Simulation summary

Mn3CdN in #221, at the lattice parameters of Mn3ZnN by LDA (VWN) -> net magnetic moment 1.3 μB/atom
Cu2ZrP2 in P-3m1, +4.5% uniaxial strain along [0001] by PET-OMat-S (machine-learned potential) (remark: without LO-TO splitting) -> highest zone-center phonon frequency 316 cm-1
TiTa2Mo3 in P4/mmm by hybrid DFT (HSE06) -> volume 16 Å³/atom
AgLi2AsS4 in #121 by DFT (PBEsol) -> birefringence (extraordinary less ordinary index) -0.217
Sn4SSe7 in P3m1 by HISS+SOC -> calculated smallest direct gap 1.440 eV
Zr4RhGa in #97 by PET-OMat-S (machine-learned potential) -> formation energy -0.5 eV/atom
VNiSi in #12 by SevenNet-0 (machine-learned potential) (remark: doubtful: it relaxed to a cell whose proportions differ from the given one's by over 8%) -> volume 12 Å³/atom
Mg4HgSe2Te3 in #44 by MACE-MPA-0 (machine-learned potential) -> lowest optical phonon at the zone centre (negative if imaginary) 24.39 cm⁻¹